DFT results

r2SCAN meta-GGA run on Fe2Co (P4/mmm, tetragonal) finished: ΔH_f = -0.16 eV per atom
r2SCAN meta-GGA run on Sc2Ta2C3N (R-3m, rhombohedral) finished: ΔH_f = -1.15 eV per atom
r2SCAN+rVV10 run on TiTaO4 (Cmmm, orthorhombic) finished: ΔH_f = -3.17 eV per atom
r2SCAN meta-GGA run on MgGa2GeN4 (Cmc21, orthorhombic) finished: ΔH_f = -0.67 eV per atom
r2SCAN meta-GGA run on Cs3SrBiZrTe3 (P21/c, monoclinic) finished: ΔH_f = -1.17 eV per atom
r2SCAN meta-GGA run on Gd2TiO5 (Pnma, orthorhombic) finished: ΔH_f = -3.66 eV per atom
r2SCAN meta-GGA run on BiCuVO5 (P212121, orthorhombic) finished: ΔH_f = -1.74 eV per atom
r2SCANh run on trifluorosulfonium tetrafluoroborate (I-42m, tetragonal) finished: ΔH_f = -2.38 eV per atom [lab value: (SF3)(BF4) (phase not stated): formation enthalpy = -2.332 eV/atom (298 K)]
r2SCAN+rVV10 run on ordered Sn0.5Ge0.5As (R3m, rhombohedral) finished: ΔH_f = -0.01 eV per atom
r2SCAN meta-GGA run on YTa3O6 (P63/mcm, hexagonal) finished: ΔH_f = -2.97 eV per atom
HSE06+D3 run on ZnGa2SnP4 (Pc, monoclinic) finished: ΔH_f = -0.36 eV per atom
r2SCAN meta-GGA run on rutile-type vanadium difluoride finished: ΔH_f = -3.04 eV per atom